Calculated properties

Task: estimate the SevenNet-0 (machine-learned potential) result for a neutral Sr vacancy in Sr2RuNbO6 (space group I4/m) (30-atom cell, from the pure elements).
Answer: formation energy E_f 4.45 eV

Q: What does HSE06 give for the CsCrS2(11-20) surface (space group No. 166) (film thickness 7.3 Å)?
A: The ionisation energy is 3.78 eV.

Task: estimate the LDA result for a (111)-oriented slab of gold (~12 Å thick, outermost Au replaced by Fe).
Answer: work function Φ 4.85 eV

Q: What does HSEsol give for ScBi2AlO6 (space group No. 146)?
A: The computed energy band gap is 4.07 eV.

Task: estimate the PBEsol result for κ-Fe3AlC (remark: doubtful).
Answer: length of lattice vector a 3.692 Å, average nearest-neighbor distance ⟨dNN⟩ 1.999 Å and mean Al–neighbor distance (12 nearest neighbors) 2.610 Å
As measured, Fe3AlC (Pm-3m) has a = 3.758 Å (CaTiO3 type).

Q: What does PBEsol+D3(BJ) give for the corundum-type indium(III) sulfide(0001) surface (film thickness 6.0 Å) (remark: doubtful: it includes the strain energy of another functional's geometry)?
A: The specific surface energy is 0.58 J m⁻².

Q: What does r2SCAN give for the Be3Mn(111) surface (space group No. 221) (film thickness 9.3 Å)?
A: The average DOS within approximately ±0.2 eV of the Fermi level is 0.423 states/eV per atom, the degree of spin polarisation around EF is -20.12 % and the largest local spin magnetic moment μ_spin is 2.095 μ_B.

Task: estimate the PBEsol result for a V_Ni^0 center in NiAl4 (space group No. 12) (30-site supercell).
Answer: average nearest-neighbor outward relaxation at the defect site 0.012 Å and largest host-atom relaxation distance 0.089 Å

Q: What does revPBE give for W3S5Te (space group No. 8)?
A: The CBM effective mass is 0.51 m_e.

Q: What does PBEsol give for the (110) surface of MnCoB4 (space group Pmm2) (4.7 Å film)?
A: The average DOS within approximately ±0.2 eV of the Fermi level is 0.559 states/eV per atom.

Q: What does PBE+D3 give for a 2D sheet of In3Se2S (space group No. 8) (2 monolayers) (remark: doubtful)?
A: The EA is 4.47 eV.

Task: estimate the PBEsol result for a Ni_B center in calcite-type scandium borate (space group No. 167) (1/8 substitution).
Answer: net spin magnetisation per cell 2.999 μ_B and largest local spin magnetic moment μ_spin 1.693 μ_B

Task: estimate the PBE+D3(BJ) result for a 2D sheet of TiSnSe4 (space group No. 10) (1 monolayer).
Answer: cleavage energy Ecl 0.42 J m⁻²

Task: estimate the PBEsol result for Sn5SiGe6 (space group No. 157).
Answer: maximum phonon frequency at Γ (simulation cell) 361.6 cm^-1 and E_mix (ref. SiGe and SnGe, both P63mc) 8.704 meV per atom

Q: What does vdW-DF-cx give for a V_Zn^0 center (site 1 of 2) in CdZn2Se3 (space group No. 186) (48-site supercell)?
A: The computed maximum gap around the Fermi energy is 1.000 eV and the computed energy separation between the highest filled and lowest empty states is 0.000 eV.

Q: What does r2SCAN+rVV10 give for the (001) surface of AlN (space group Fm-3m) (10.1 Å film)?
A: The specific surface energy is 1.81 J m⁻².